r²SCAN predicts that Sr2Bi2Ti2OF2 [I4/mmm] has a V_zz(O) of -2.10 ×10²¹ V/m², an oxygen electric field gradient (EFG) asymmetry parameter of 0.38, an O quadrupolar coupling magnitude of 1.30 MHz, an O NQR frequency ν_NQR (highest line) of 0.379 MHz, a V_zz(F) of 0.54 ×10²¹ V/m² and a fluorine electric field gradient (EFG) asymmetry parameter of 0.18.
r²SCAN gives YNi4Si [Cmmm] a V_zz(Y) of 8.50 ×10²¹ V/m², an yttrium electric field gradient (EFG) asymmetry parameter of 0.15, a V_zz(Si) of 2.79 ×10²¹ V/m² and a silicon electric field gradient (EFG) asymmetry parameter of 0.08.
r²SCAN+rVV10 gives Ag2HgSeCl2 [Cmc2_1] a V_zz(Ag) of 8.25 ×10²¹ V/m², a silver electric field gradient (EFG) asymmetry parameter of 0.30, a V_zz(Se) of -23.6 ×10²¹ V/m², a selenium electric field gradient (EFG) asymmetry parameter of 0.26, a V_zz(Cl) of 2.90 ×10²¹ V/m² and a chlorine electric field gradient (EFG) asymmetry parameter of 0.72.
r²SCAN predicts that RuAl3 [Cmcm] has a V_zz(Ru) of -6.38 ×10²¹ V/m², a ruthenium electric field gradient (EFG) asymmetry parameter of 0.61, a Ru quadrupolar coupling magnitude of 70.9 MHz and a Ru NQR frequency ν_NQR (highest line) of 20.0 MHz.
r²SCAN+rVV10 gives K5CoPoO2 [P4/mmm] a V_zz(O) of 0.53 ×10²¹ V/m², an oxygen electric field gradient (EFG) asymmetry parameter of 0.00, an O quadrupolar coupling magnitude of 0.330 MHz and an O NQR frequency ν_NQR (highest line) of 0.099 MHz.
r²SCAN predicts that β-YbAlB4 has a V_zz(Al) of 0.51 ×10²¹ V/m², an aluminum electric field gradient (EFG) asymmetry parameter of 0.67, an Al quadrupolar coupling magnitude of 1.82 MHz and an Al NQR frequency ν_NQR (highest line) of 0.508 MHz.
r²SCAN+U+rVV10 predicts that NaVBr4 [P-1] has a V_zz(Na) of -0.51 ×10²¹ V/m², a sodium electric field gradient (EFG) asymmetry parameter of 0.63, a Na quadrupolar coupling magnitude of 1.29 MHz, a Na NQR frequency ν_NQR (highest line) of 0.685 MHz, a V_zz(V) of -7.26 ×10²¹ V/m² and a vanadium electric field gradient (EFG) asymmetry parameter of 0.60.
r²SCAN+rVV10 gives Li2PaI8 [C2/m] a V_zz(Li) of -0.13 ×10²¹ V/m², a lithium electric field gradient (EFG) asymmetry parameter of 0.59, a Li quadrupolar coupling magnitude of 0.129 MHz and a Li NQR frequency ν_NQR (highest line) of 0.068 MHz.